Simulation summary

| crystal | system | theory | remark | result |
|---|---|---|---|---|
| N_O defect near the interface between amorphous Al2O3 and the amorphous InGaZn4O7 beneath it | 6.4 Å from interface 1 in a-InGaZn4O7, coordinated by 1 Ga, 1 In and 2 Zn | r2SCAN meta-GGA | one site in one model; a metastable level in HSE06; the glass itself may hold the carrier; includes a wider rearrangement of the stack; not converged with the cell's size; the same calculation in HSE06 missed its lab check | transition level above valence band of amorphous InGaZn4O7 (+3/+2) 0.42 eV |
| N_O defect near the interface between amorphous HfO2 and the amorphous InGaZn4O7 beneath it | 2.8 Å from interface 2 in a-HfO2, coordinated by 3 Hf and 1 Zn | r2SCAN meta-GGA | one site in one model; includes a wider rearrangement of the stack; not converged with the cell's size; the same calculation in HSE06 missed its lab check | transition level above valence band of amorphous InGaZn4O7 (+5/+2) 0.94 eV; transition level above valence band of amorphous InGaZn4O7 (+2/+1) 1.00 eV; transition level above valence band of amorphous InGaZn4O7 (+1/-1) 1.15 eV |